hydroxyl-terminated α-Al2O3(0001), 15.3 bridging OH per nm², reaction O-H* + O-TiCl3* → (O)2TiCl2* + HCl (later ligand exchange; following O-H* + TiCl4 → O-TiCl3* + HCl; the grafted Ti is bonded to one O and two OH of the surface), 1.37 nm² supercell by RPBE//r²SCAN+rVV10 (remark: r2SCAN+rVV10 missed its lab check on barriers) => activation energy barrier (Ea) 0.93 eV, ΔE‡_rev (adsorbed products) 0.47 eV, energetic span of the reaction path, desorption included (largest rise from any state to a later one) 0.93 eV
aqueous conversion of [WO2(C2H4NO2)(OH)(H2O)] (distorted octahedral, singlet, ligand bound by 1 amine N and 1 carboxyl O) to [WO2(C2H5NO2)(OH)2] (trigonal bipyramidal, singlet, ligand bound by 1 carboxyl O, protonated at amine N), balanced by liquid water; ligand, in any protonation state: glycinate by LC-ωPBE-D3(BJ)/SMD//B3LYP-D4 with no outer waters (remark: not checked against measurements) => ΔG⦵ at 25 °C 3.0 kJ/mol
adsorbate-free MgO(100), reaction Mg* + BBr3(g) → [1 B in Mg's place, with 1 Br adsorbed]* + MgBr2(g) at a top Mg atom (originally bonded to 5 O), 1.41 nm² supercell by r²SCAN+rVV10 (remark: not checked against measurements) => energy of reaction for the conversion 0.15 eV
amorphous In-Ga-Zn-O (In:Ga:Zn = 10:1:1), O atom (neighbours Ga at 1.89 Å (which has 4 O), Zn at 2.17 Å (4 O), In at 2.18 Å (5 O), In at 2.32 Å (5 O); 2.42 Å from the defect) at an O vacancy (charge +2; the missing O was bonded to 2 In, 1 Ga and 1 Zn; nearest metals Zn at 1.9 Å, In at 2.3 Å, In at 2.5 Å, Ga at 2.5 Å and Ga at 3.6 Å), 1 eV line broadening, absolute energy scale set by the measured peak of ZnO by LAK with a full core hole on r²SCAN geometries (remark: such values missed their lab check; a learned potential made the glass) => leading-edge position of the O K-edge XAS at σ_abs = 0.25 Mb 531.48 eV, O K-edge XAS centroid (528–548 eV) 538.23 eV, 1st peak energy in O K-XANES (of 3 peaks) 534.0 eV, O K-edge XAS peak position (peak 2 of 3) 537.3 eV, energy of the 3rd of 3 absorption maxima at the oxygen K edge 540.1 eV
pristine ruthenium (0001) substrate, surface Ru atom (bonded to 12 Ru; 2.0 Å below the surface's top heavy atom; one of 16 alike) by PBEsol ΔSCF on r²SCAN+rVV10 geometries => Ru 3d5/2 core-level binding energy relative to EF (calibrated against one experimental peak) 280.15 eV, Ru 3d5/2 binding energy shift relative to the substrate peak 0.16 eV
electron-impact ion-pair formation from gas-phase RuF3Cl giving RuF2Cl⁺ and F⁻ by ωB97M-V//ωB97X-D3(BJ) (remark: not checked against measurements; a ground state's spin is unsure) => 0 K thermochemical threshold energy 10.09 eV
bare RuAl (110) substrate, surface Ru atom (bonded to 6 Al and 4 Ru, and to O of the adsorbate; level with the adsorbate-free surface's top heavy atom) beside intact adsorbed Ti(OMe)4, surface concentration Γ = 1.00 nm⁻² by PBEsol ΔSCF on r²SCAN+rVV10 geometries (remark: its lab check passed, but had no case like this) => Ru 3d5/2 binding energy shift relative to the substrate peak 0.18 eV
Lu3Ru (space group Pnma), r2SCAN structure, axes c < a < b by HSE06 + Boltzmann transport with a constant mean free path (remark: the same calculation in r2SCAN missed its lab check) => Hall carrier concentration nH at 295 K (from the magnitude of the mean RH) 0.588 ×10²² cm⁻³, 295 K Hall mobility per nm of MFP 2.64 cm²/Vs